Crystal	Symmetry	Case	Method	Work function [eV]
ScBC	P63/mmc	(10-12) surface	r2SCAN	3.6
intermetallic LiMgGa	Pnma	(210) face	r2SCAN	3.8
Fe5RuBe4Si6 (iron ruthenium beryllium silicide)	I4/mmm	(100) face, without spin polarization	r2SCAN	4.8
YAlGe (yttrium aluminum germanide)	P63/mmc	(10-14) face	r2SCAN	4.1